First-principles data

According to DFT-r2SCAN, RhVTa (space group Amm2) has a mean Ta Bader volume of 16.1 Å3, a mean V Bader volume of 11.1 Å3 and a mean Rh Bader volume of 17.9 Å3. At the DFT-r2SCAN level, AlGa4Au3Ca2 (space group P-4m2) shows a nearest-neighbour Au–Ga distance of 2.52 Å, a nearest-neighbour Ga–Al distance of 2.62 Å and a nearest-neighbour Ca–Ga distance of 3.21 Å.